crystal, space group, method, remark, result
triclinic ordered GeTe₀.₇₅S₀.₂₅Se, No. 1, rev-vdW-DF2, -, density 4.802 g/cm³; mean distance to the nearest neighbour 2.431 Å; lattice constant a 6.775 Å; lattice constant b 7.517 Å; lattice constant c 7.927 Å; mean distance from S to its 2 nearest neighbours 2.268 Å
Mo2As2P, Imm2, r2SCAN, -, density 7.254 g/cm³; mean distance to the nearest neighbour 2.393 Å; lattice constant a 3.397 Å; lattice constant b 17.09 Å; lattice constant c 5.880 Å; mean distance from P to its 4 nearest neighbours 2.378 Å
Ga2AlB2P5, Cm, r2SCAN, -, density 3.451 g/cm³; mean distance to the nearest neighbour 2.093 Å; lattice constant a 12.02 Å; lattice constant b 3.565 Å; lattice constant c 8.809 Å; β of the conventional cell 119.1 °
orthorhombic Ba2 Bi3 Li1 O12 Sr2, No. 69, HSE06, -, density 7.134 g/cm³; mean distance to the nearest neighbour 2.229 Å; lattice constant a 8.399 Å; lattice constant b 11.83 Å; lattice constant c 11.95 Å; mean distance from Ba to its 12 nearest neighbours 2.990 Å
orthorhombic Nb5 Pd1 V3, No. 44, r2SCAN, -, density 8.296 g/cm³; mean distance to the nearest neighbour 2.710 Å; lattice constant a 3.238 Å; lattice constant b 9.417 Å; lattice constant c 9.503 Å; mean distance from Nb to its 8 nearest neighbours 2.772 Å
hexagonal Fe1 Ga3 Pt2 U3, No. 174, PBEsol, doubtful, density 14.34 g/cm³; mean distance to the nearest neighbour 2.638 Å; lattice constant a 6.756 Å; lattice constant c 4.012 Å; mean distance from Pt to its 9 nearest neighbours 2.773 Å; mean distance from Fe to its 9 nearest neighbours 2.681 Å
rhombohedral ordered Ba₀.₂₅Ca₀.₇₅Rh₂In, No. 166, r2SCAN, -, density 6.774 g/cm³; mean distance to the nearest neighbour 2.700 Å; lattice constant a 9.232 Å; lattice constant c 15.35 Å; mean distance from Ba to its 2 nearest neighbours 2.942 Å; mean distance from Ca to its 2 nearest neighbours 2.737 Å
triclinic ordered Cd₀.₈Zn₀.₂Se₀.₄S₀.₆, No. 1, HSE06, -, density 4.991 g/cm³; mean distance to the nearest neighbour 2.481 Å; lattice constant a 5.898 Å; lattice constant b 7.199 Å; lattice constant c 7.221 Å; mean distance from S to its 4 nearest neighbours 2.510 Å